Simulation summary

Calculations on an O atom (bonded to 1 Ga and 2 Zn; 3.03 Å from the defect) at interstitial H (charge -1; as H on metal; nearest metals Zn at 1.6 Å, Zn at 1.8 Å, Zn at 2.8 Å, Zn at 3.2 Å and Ga at 3.3 Å) in amorphous gallium zinc oxide with an atomic Ga:Zn ratio of 1:2 with r2SCAN meta-GGA (remark: not checked against measurements; a learned potential made the glass; usually not the lowest form at this charge; includes a lasting rearrangement of the glass; without the cell's charged background, about 0.2 eV higher per unit of positive charge; with the core hole its sign may differ) yield an initial-state O 1s binding-energy shift (relative to its element's mean in the defect-free film) of 0.00 eV and an initial-state O 1s binding-energy shift (relative to the same atom without the defect) of 0.00 eV. With ωB97M-V//ωB97X-D3(BJ), we obtain for the gas-phase dissociation ZnEt(OSiH3)⁻ → Zn(OSiH3) + C2H5⁻ (remark: not checked against measurements) a dissociation energy at 0 K of 3.39 eV. With harmonic transition-state theory on RPBE//rev-vdW-DF2, we obtain for the formation of Hhfac* and NH2* from hfac* and NH3* on Rh(211) (Hhfac: hexafluoroacetylacetone (enol), hfac: hexafluoroacetylacetonate) (remark: a lower minimum lies just before the saddle) a log10 of the forward rate constant in s⁻¹ (200 °C, per site at unit coverages) of 1.8, a log10 of the forward rate constant in s⁻¹ (300 °C, per site at unit coverages) of 3.5 and a log10 of the forward rate constant in s⁻¹ (400 °C, per site at unit coverages) of 4.7. With r2SCAN+rVV10, we obtain for one CO2 molecule in amorphous SiO2 of low density (at one cell's lowest site, centred 3.18 Å from the nearest atom of the undisturbed glass, closest contact O to O 2.97 Å, at rest) (remark: the glass is a bond-switching model) a harmonic wavenumber of the guest with the glass held still (7th highest mode) of 60 cm-1 and a harmonic wavenumber of the guest with the glass held still (8th highest mode) of 40 cm-1. Calculations on the dication [Ru(C9H6NO)(H2O)4]²⁺ in water (octahedral, doublet, ligand bound by 1 phenolic O and 1 ring N; ligand, in any protonation state: 8-hydroxyquinolinate) with ωB97M-V/SMD//B3LYP-D4 with no outer waters yield an intrinsic atomic orbital charge on Ru of 1.32 e, an intrinsic atomic orbital charge on the 8-hydroxyquinolinate ligand of -0.18 e, a mean intrinsic atomic orbital charge per water ligand of 0.22 e, an intrinsic atomic orbital charge on the most positive H of 0.453 e and a spin population on Ru of 0.85. Calculations on a surface Ti atom (bonded to 5 N, and to O of the adsorbate; 0.1 Å below the adsorbate-free surface's top heavy atom; one of 4 alike) beside intact adsorbed W(CO)6 on clean TiN(100) (surface coverage 0.86 nm⁻²) with r2SCAN+rVV10 yield a shortest bond length Ti-N of 2.04 Å, a longest bond length Ti-N of 2.12 Å and a bond length Ti-O (to the adsorbate) of 2.46 Å. With r2SCAN meta-GGA, we obtain for V on C's site in C [Fd-3m] (charge +1, V relaxed off the site) a displacement of V from the lattice site of 0.53 Å. With r2SCAN meta-GGA, we obtain for a free-standing (100) slab, 0.72 nm thick, of cubic nickel monoaluminide (NiAl) [Pm-3m] (thickness 5 atomic layers, two Al-terminated surfaces, plus an ordered top-side O adlayer, areal density 6.1 at./nm²) (remark: not checked against measurements) an adsorption energy per O atom (against ½ O2, negative if bound, without zero-point energy) of -4.00 eV. Calculations on H interstitial in amorphous In-Ga-O (In:Ga = 1:1) (sample-averaged, Fermi level at the conduction band minimum (n-type limit), ½H2 reference) with r2SCAN meta-GGA (remark: a learned potential made the glass; the activation energy is too high, to judge by measurements) yield a lowest formation energy plus long-range migration barrier (charge +1) of 0.17 eV. Calculations on a Zn atom (bonded to 4 O; 3.17 Å from the defect) at an O vacancy (charge +2; the missing O was bonded to 2 In and 2 Zn; nearest metals Zn at 1.8 Å, In at 2.3 Å, Zn at 2.9 Å, In at 2.9 Å and Zn at 3.2 Å) in In-Ga-Zn oxide (amorphous, 2:1:2 metal atomic ratio) with LAK on r2SCAN geometries (remark: such values missed their lab check; a learned potential made the glass) yield a quadrupole coupling C_Q of ⁶⁷Zn of 13.9 MHz. With PBEsol on r2SCAN geometries, we obtain for antimony on an aluminum site at an I1-type (0001) stacking fault in hexagonal aluminum nitride (AlN) [P6_3mc] (charge state 0) (remark: not checked against measurements; a lower structure may be missing) a segregation energy (on the site nearest the fault plane, negative if bound) of -0.268 eV. With PBEsol on HSE06 geometries, we obtain for a Si dangling bond (backed by two Si and one O) (charge +1; 0.9 Å into the Si from the Si/SiO2 interface at the channel's upper face; nearest its centre are Si at 0.0 Å, O at 1.6 Å and Si at 2.3 Å) in a stack of La-doped HfO2/SiO2 on Si(001) (remark: atoms' shifts narrowly missed their lab check; one small model of the interface) an initial-state O 1s binding-energy shift caused by the defect (one atom 4.1 Å from the defect's centre) of 0.26 eV. With ωB97M-V/SMD//B3LYP-D4, we obtain for cleavage of the Si–C bond in Si(CH3)3-CH3, a molecular model of low-k organosilicate glass, by aqueous HF (direct reaction in 1 M etchant without forming an adduct, 3 extra explicit solvent waters) (remark: this method missed its lab check) an electronic energy of the reactant complex relative to the separated reactants of -18.1 kJ/mol, an electronic energy of the first transition state relative to the separated reactants (H transfer) of 119.5 kJ/mol, an electronic energy of the intermediate relative to the separated reactants (with the bond whole) of 112.6 kJ/mol, an electronic energy of the second transition state relative to the separated reactants (Si-F forms and Si-C breaks) of 117.3 kJ/mol and an electronic energy of the product complex relative to the separated reactants of -127.5 kJ/mol. With rev-vdW-DF2//r2SCAN+rVV10, we obtain for the etch step *NbF4 + *F → NbF5(g) (the Nb is an adatom, and takes F from the terrace) on Nb(110) with its terrace covered by 0.8 F per nm² (1.23 nm² surface cell) (remark: not checked against measurements; other bonds change too) a reaction energy (to the separated products) of 3.38 eV, a reaction energy (to the adsorbed products, before desorption) of 0.20 eV and a desorption energy of the gaseous product of 3.18 eV. With r2SCAN+rVV10, we obtain for a Cl atom (bonded to 3 Mo of the surface; one of 3 alike) of the adsorbed product of the step TiCl2* → TiCl* + Cl* (earlier: TiCl4 dissociates at its bond to Cl, then the fragment gives Cl to the face) on bare (110)-oriented molybdenum surface (surface coverage 0.89 nm⁻²) (remark: the product may have lower forms) a shortest bond length Cl-Mo (to the surface) of 2.51 Å, a longest bond length Cl-Mo (to the surface) of 2.59 Å and a height above the adsorbate-free surface's top heavy atom of 2.0 Å. With HSE06 on r2SCAN geometries, we obtain for InAs (F-43m) at a substitutional B doping level of 5.6×10²⁰ cm⁻³ (In-site dopant fraction x = 3.12%) (periodically repeated neutral impurity, at the pure host's r2SCAN+rVV10 lattice constants, SOC not included) (remark: this method missed its lab check) a calculated change in the band gap on doping (between the host-like band edges) of -0.116 eV. Calculations on gaseous Hf(EtCp)⁺ (singlet, cation of: (ethylcyclopentadienyl)hafnium) with ωB97X-D3(BJ) (remark: a ground state's spin is unsure) yield a Hirshfeld charge on the Hf atom of 0.73 e and a Hirshfeld charge on the ethylcyclopentadienyl ligand of 0.27 e. With ωB97M-V/SMD//B3LYP-D4, we obtain for Ge–H bond cleavage in the germanium cluster model GeH(GeH3)2-H by HF2⁻ in aqueous solution (direct reaction in 1 M etchant without forming an adduct, 6 extra explicit solvent waters) (remark: this method missed its lab check) a Gibbs energy of the reactant complex relative to the separated reactants (25 °C) of 31.5 kJ/mol, a Gibbs energy of the transition state relative to the separated reactants (Ge-F forms, Ge-H breaks and H transfer, 25 °C) of 135.9 kJ/mol and a Gibbs energy of the product complex relative to the separated reactants (25 °C) of 21.4 kJ/mol. With PBEsol on HSE06 geometries, we obtain for N on Si's site next to Pt on Si's site in diamond cubic Si [Fd-3m] (charge 0, spin 1/2, about C1 symmetry, nucleus: Si with 4 Si at 2.35 to 2.37 Å, 5.96 Å from the atom with the most spin) (remark: this charge is never the stable one; the isotropic part lacks core polarization) an isotropic ²⁹Si hyperfine coupling a of -25.3 MHz and an axial ²⁹Si hyperfine coupling b (A∥ = a + 2b) of -3.17 MHz. With transition-state theory on optB88-vdW//r2SCAN+rVV10 (no better than guessing on published processes), we obtain for the initial uptake of HfCl4 after the inhibitor benzotriazole (100 Pa; a layer with a one-molecule gap in each cell wherever it stays) on clean W(110) surface versus an a-SiO2 surface with 4.1 OH groups per nm² (at 10 Pa precursor) (remark: r2SCAN+rVV10 missed its lab check on sticking probabilities; first steps on ideal surfaces, not a film's selectivity; one patch of a glass that a learned potential made; the slab has a lower form; this approach missed its lab check on selectivity; uptake on SiO2 may be too low; uptake on W(110) may be too high) a log10 of the uptake rate on W(110) over that on SiO2 (150 °C) of 0.0 and a log10 of the uptake rate on W(110) over that on SiO2 (350 °C) of 2.5. With r2SCAN+rVV10, we obtain for a free-standing (210) film of 8 cation layers cut from antipolar orthorhombic (Pbca) Hf0.5Zr0.5O2 (indexed on a 10.0 × 5.2 × 5.1 Å cell, Hf and Zr in alternate planes, bare) (remark: not checked against measurements) a mean bond length of O bound to 2 cations (at the face with the lower vacuum level) of 2.00 Å, a mean Bader charge of O bound to 2 cations (at the face with the lower vacuum level) of -1.25 e, a mean bond length of O bound to 3 cations (at the face with the lower vacuum level) of 2.11 Å and a mean Bader charge of O bound to 3 cations (at the face with the lower vacuum level) of -1.31 e. With transition-state theory on r2SCAN+rVV10, we obtain for HfCl4 adsorbed on a full inhibitor layer of trichloro(propyl)silane (bound by Si(nPr)Cl3 → SiC3H7Cl* + 2 Cl*; 1.3 per nm²), less one molecule per cell, on bare Ru(0001) (1.57 nm² cell, gas at 10 Pa) (remark: not checked against measurements; with estimated vibrations) a log10 of the equilibrium fractional coverage by the intact molecule, ignoring reactions (250 °C) of 0.0. With r2SCAN meta-GGA, we obtain for an O atom (bonded to 3 In and 1 Ga; 3.10 Å from the defect) at interstitial H (charge +1; as a hydroxyl; nearest metals In at 2.4 Å, In at 2.8 Å, In at 2.8 Å, In at 2.9 Å and Ga at 3.0 Å) in amorphous In-Ga-Zn oxide (In:Ga:Zn = 4:1:1) (remark: such values missed their lab check; a learned potential made the glass; the sign means little, as η is near 1) a quadrupole coupling C_Q of ¹⁷O of 2.51 MHz and a field-gradient asymmetry η of 0.93. Calculations on the gas-phase dissociative ionization e⁻ + MnMe(CO)4 → MnMe(CO)3 + CO⁺ + 2 e⁻ with B2GP-PLYP-D3(BJ)//ωB97X-D3(BJ) (remark: not checked against measurements; a ground state's spin is unsure) yield a thermochemical threshold energy at 0 K of 15.75 eV.